La3BeScS7 [P6_3], at 600 K / r2SCAN / frequency below which heat is carried in 100 nm grains (50%) 45 cm-1 / frequency below which heat is carried in 100 nm grains (90%) 239 cm-1
YInTeO6 [P-31c], at 600 K / r2SCAN / frequency below which heat is carried in 100 nm grains (50%) 73 cm-1 / frequency below which heat is carried in 100 nm grains (90%) 204 cm-1